At the PBEsol on HSE06 geometries level, a fluorine-on-nitrogen substitution adjacent to an iron-on-gallium substitution (F<sub>N</sub>–Fe<sub>Ga</sub>) in wurtzite GaN (charge +1, spin 2, about Cs symmetry, nucleus: F with 3 Ga at 2.09 to 2.14 Å, part of the defect, 2.68 Å from the atom with the most spin) (remark: in a test radical the isotropic part was over 25% off the all-electron value) shows an isotropic ¹⁹F hyperfine coupling a of -58.4 MHz and an axial ¹⁹F hyperfine coupling b (A∥ = a + 2b) of 2.54 MHz.
According to HSE06, a fluorine-on-oxygen substitution adjacent to a nitrogen-on-oxygen substitution (F<sub>O</sub>–N<sub>O</sub>) in C-type Y<sub>2</sub>O<sub>3</sub> (charge +1, spin 1/2, about C1 symmetry, nucleus: F with 4 Y at 2.33 to 2.53 Å, part of the defect, 2.96 Å from the atom with the most spin) (remark: in a test radical the isotropic part was over 25% off the all-electron value) has an isotropic ¹⁹F hyperfine coupling a of -2.29 MHz and an axial ¹⁹F hyperfine coupling b (A∥ = a + 2b) of 3.05 MHz.